Computed values

Within DFT-LDA, the (11-20) surface of MgZn3S3Se (space group P3m1) (9.7 Å slab) (remark: doubtful: it includes the strain energy of another functional's geometry) is found to have a γ_surf of 0.64 J m⁻².
Within HSE12s, Ru on the Ir site (RuIr) (next to 8 Fe and 4 Ni) in Fe4Ir3Ni (space group C2/m) (on 1 of 12 sublattice sites) (remark: not the ground state) is found to have a N(E) within ~0.4 eV of E_F of 0.394 states/eV per atom, a spin polarisation in the vicinity of the Fermi level of -31.06 %, a net μ_spin per cell of 67.18 μB and a maximum local spin moment of 3.588 μB.
W on the Sn site (WSn) in calcium orthostannate (space group Pbam) (on 1 of 4 sublattice sites) was studied in N12, where its net μ_spin per cell equals 0.001 μB and its maximum local spin moment equals 0.000 μB.
Ge substituting for P in GaAlPAs (space group P3m1) (1 in 9) was studied in HSE06 hybrid DFT (remark: doubtful: it includes the strain energy of another functional's geometry), where its energy of substitution equals 2.47 eV.